DFT results

With HSE06, we obtain for As on O's site in α-Al2O3 (R-3c) (charge 0, spin 1/2, about C2 symmetry, nucleus: Al with 6 O at 1.86 to 1.97 Å, 4.72 Å from the atom with the most spin, mean of 2 alike) (remark: the isotropic part lacks core polarization) an isotropic ²⁷Al hyperfine coupling a of 12.9 MHz and an axial ²⁷Al hyperfine coupling b (A∥ = a + 2b) of 1.39 MHz.